Simulation summary

Within HSE06, Cs₂CoBr₄Cl₂ (Immm) is found to have a maximum absolute local magnetic moment on Co (atomic-sphere integration) of 1.95 Bohr magnetons and a maximum absolute local magnetic moment on Br (atomic-sphere integration) of 0.15 Bohr magnetons.

Ti₅Ru₄Ir (P4/mmm) was studied in r2SCAN, where its average imaginary part of the interband relative permittivity (800–2500 nm) equals 24.

Within r2SCAN, MgZrPtCu (F4̄3m) is found to have an enthalpy of formation of -0.65 eV/atom.

Within r2SCAN, YNiGa (Pnma) is found to have a Ni–Ga nearest-neighbor distance of 2.48 Å and an Y–Ni nearest-neighbor distance of 2.85 Å.

Mg4HfAu5 (P4/mmm) was studied in r2SCAN, where its magnetic moment on the hafnium atom equals 0.30 Bohr magnetons.

SrGa₂Te₄ (I422) was studied in r2SCAN+rVV10 shifted to the HSE06 gap, where its refractive index perpendicular to the c axis at 589 nm equals 3.25 and its real part of the refractive index for E ∥ c at 589 nm equals 3.67.

Within r2SCAN, HfZrIr₂ (Cmcm) (remark: metallic, and in good metals electrons carry most of the heat) is found to have a K/G of 2.78, a vl of 4.52 km/s, a transverse wave speed cT of 2.23 km/s, an average sound speed v_avg of 2.51 km/s, a ΘD of 284 K and a minimum lattice thermal conductivity κ_min of 0.73 W/m-K.

CuAu₆In₂ (P4₂/mnm) was studied in r2SCAN, where its In 5p orbital occupancy per atom equals 2.5 and its normalized first moment of the occupied In 5p projected density of states about EF equals -4.31 eV.

YZrS (P4/nmm) was studied in HSE06, where its calculated VBM–CBM gap equals 0.00 eV.

Within r2SCAN+rVV10, CoTiSe₄ (P2/m) is found to have an unscreened plasma energy of the conduction electrons of 2.71 eV, a minimum unscreened plasma energy over polarizations of 1.05 eV, a lowest plasmon energy of 20.63 eV, a solar-weighted absorptance of an optically thick sample of 57 %, a visible light transmittance of a 10 nm film of 34 % and a spectral width of the indefinite-permittivity range of 0.32 eV.

C₈H₁₈N₂O₁₂Se₂V₂ (P1̄) was studied in HSE06, where its calculated smallest valence-to-conduction band separation at the same k-point equals 3.96 eV.

Within r2SCAN, Zr2FeAs (P21/m) is found to have an enthalpy of formation of -0.69 eV/atom.

Y₂Cu₂Sn (P4/mbm) was studied in r2SCAN, where its enthalpy of formation equals -0.49 eV/atom.

Tl2AlCr2S6 (C2/m) was studied in r2SCAN, where its enthalpy of formation equals -0.89 eV/atom.

Within r2SCAN, Mg₃In₃Sn₂ (Pmmm) is found to have a spectral width of the indefinite-permittivity range of 0.00 eV and an average imaginary part of the interband relative permittivity (800–2500 nm) of 62.

KCaAsO₄·8H₂O (Amm2) was studied in r2SCAN+rVV10, where its hole density-of-states effective mass equals 8.5 mₑ, its NV (300 K) equals 6.2e+20 cm^-3 and its energy separation between the two highest valence bands equals 0.02 eV.